DFT results

GGA-PBEsol predicts that a thin film exposing the (10-10) face of Pd3Ti3Ge2Si (approximately 11 Å thick, indexed in the ordered unit cell, with Ta on the outermost Ge sites) has a nearest-neighbor distance averaged over all atoms of 2.528 Å, a thickness t measured between outermost atomic centres of 9.997 Å and a dNN between a substituted site and the rest of the film of 2.528 Å.
GGA-PBEsol gives neutral V_{Sr} in Sn2Ag6Sr in P4/mmm (36-atom simulation cell, with respect to the elemental phases) (remark: doubtful) an energy of formation of 3.29 eV.